Computed values

Crystal & Case & Method & Remark & Result \\
\hline
the Σ37 (743)[-111] symmetric tilt grain boundary in bcc W & - & PBEsol + SOC + Landauer transport & the same calculation in r2SCAN missed its lab check; may depend on the cell's size & specific resistance 1.31 fΩ m²; mean electron reflection probability 50.5 %; Landauer conductance per area 0.3862 ×10¹⁵ S/m² \\
Σ93 (825)[11-2] symmetric tilt grain boundary in fcc Ir & - & PBEsol + Landauer transport & the same calculation in r2SCAN missed its lab check & specific resistance 0.633 fΩ m²; mean electron reflection probability 56.3 %; Landauer conductance per area 0.8890 ×10¹⁵ S/m² \\
Σ25 (534)[11-2] symmetric tilt grain boundary in rock-salt TiN & - & r2SCAN + Landauer transport & this method missed its lab check on pure metals' clean boundaries; may not be converged & specific resistance 1.10 fΩ m²; mean electron reflection probability 59.0 %; Landauer conductance per area 0.5370 ×10¹⁵ S/m² \\
Σ33 (118)[1-10] symmetric tilt grain boundary in bcc Nb & - & r2SCAN + Landauer transport & this method missed its lab check & specific resistance 0.600 fΩ m²; mean electron reflection probability 53.7 %; Landauer conductance per area 0.8951 ×10¹⁵ S/m² \\
hcp Ru (21-34) twin boundary & - & LAK + Landauer transport & the same calculation in r2SCAN missed its lab check & specific resistance 0.635 fΩ m²; mean electron reflection probability 52.2 %; Landauer conductance per area 0.8228 ×10¹⁵ S/m² \\
the MnP-type NiSi(010) / C11b MoSi2(110) junction & listed from the bottom up, matched at 5:8 surface cells, strained by up to 2.4%, each crystal's close-packed rows turned from the last one's by 2° & LAK + Landauer transport & the same calculation in r2SCAN missed its lab check on sharp joins of pure metals; an idealized interface; sensitive to the cell, as the crystal has few channels; a lower structure may exist & specific resistance 15.5 fΩ m²; mean electron reflection probability (incident from the lower NiSi) 91.4 %; mean electron reflection probability (incident from the upper MoSi2) 55.1 %; Landauer conductance per area 0.04733 ×10¹⁵ S/m² \\
Σ33 (714)[11-2] symmetric tilt grain boundary in CsCl-type IrAl & - & PBEsol + Landauer transport & the same calculation in r2SCAN missed its lab check on pure metals' clean boundaries; may not be converged & specific resistance 6.78 fΩ m²; mean electron reflection probability 69.0 %; Landauer conductance per area 0.1017 ×10¹⁵ S/m² \\
Ru(0001)/a-TaN/Ru(0001) sandwich with a roughly 15 Å melt-quenched TaN layer between hcp Ru electrodes & best of 3 small samples by total energy, bottom/middle/top order, close-packed rows ∥ close-packed rows & PBEsol + Landauer transport & the same calculation in r2SCAN missed its lab check on sharp joins of pure metals; a learned potential made the glass & specific resistance 6.87 fΩ m²; mean electron reflection probability 92.0 %; Landauer conductance per area 0.1339 ×10¹⁵ S/m² \\
the Σ3 (55-1)/(117)[1-10] asymmetric tilt grain boundary in bcc Mo & - & LAK + Landauer transport & the same calculation in r2SCAN missed its lab check & specific resistance 0.943 fΩ m²; mean electron reflection probability (incident from the (55-1) grain) 50.8 %; mean electron reflection probability (incident from the (117) grain) 53.6 %; Landauer conductance per area 0.5535 ×10¹⁵ S/m² \\
Σ57 (227)[1-10] symmetric tilt grain boundary in fcc Al & - & LAK + Landauer transport & the same calculation in r2SCAN missed its lab check & specific resistance 0.318 fΩ m²; mean electron reflection probability 31.1 %; Landauer conductance per area 0.9759 ×10¹⁵ S/m² \\
Σ17(530) symmetric grain boundary with a [001] tilt axis in FCC Au & - & r2SCAN + Landauer transport & this method missed its lab check & specific resistance 0.167 fΩ m²; mean electron reflection probability 13.0 %; Landauer conductance per area 0.7798 ×10¹⁵ S/m² \\
extrinsic stacking fault on (1 1 1) with displacement vector 1/6[1 1 -2] on each of two planes in fcc Rh & - & PBEsol + Landauer transport & the same calculation in r2SCAN missed its lab check & specific resistance 0.0710 fΩ m²; mean electron reflection probability 13.5 %; Landauer conductance per area 1.903 ×10¹⁵ S/m² \\
asymmetric 48.9° grain boundary (1 -4 0)/(-10 -2 7) (Σ51) in CsCl-type ScAl & - & PBEsol + Landauer transport & the same calculation in r2SCAN missed its lab check on pure metals' clean boundaries; a lower structure may exist; may depend on the cell's size & specific resistance 4.07 fΩ m²; mean electron reflection probability (incident from the (1 -4 0) grain) 60.5 %; mean electron reflection probability (incident from the (-10 -2 7) grain) 61.0 %; Landauer conductance per area 0.1492 ×10¹⁵ S/m² \\
Al-terminated θ-CuAl2(110) / 4 atomic planes of bcc Ta(110) / Al-terminated θ-CuAl2(110) junction & layers given from bottom to top, coincidence supercell of 4:10:4 surface cells, strain ≤ 1.8%, close-packed directions rotated by 3° then 3° from one crystal to the next & r2SCAN + Landauer transport & this method missed its lab check on sharp joins of pure metals; an idealized interface; a layer is distorted or partly rebuilt; may not be converged; a lower structure may exist & specific resistance 2.02 fΩ m²; mean electron reflection probability 64.3 %; Landauer conductance per area 0.3185 ×10¹⁵ S/m² \\
fcc-Cu Σ9 ATGB with boundary planes (11 11 -1) and (-1-11) and rotation axis [1-10] & - & PBEsol + Landauer transport & the same calculation in r2SCAN missed its lab check & specific resistance 0.233 fΩ m²; mean electron reflection probability (incident from the (11 11 -1) grain) 23.0 %; mean electron reflection probability (incident from the (-1-11) grain) 19.0 %; Landauer conductance per area 0.9033 ×10¹⁵ S/m² \\
fcc Ir(111)/TaC(001)/fcc Ir(111) junction with 4 atomic layers of rock-salt TaC & stack listed bottom to top, 15:10:15 surface unit cells, maximum strain 2.4%, twist between close-packed rows of successive crystals 4° then 4°, leads aligned & PBEsol + Landauer transport & the same calculation in r2SCAN missed its lab check on sharp joins of pure metals; an idealized interface & specific resistance 2.99 fΩ m²; mean electron reflection probability 85.0 %; Landauer conductance per area 0.2846 ×10¹⁵ S/m² \\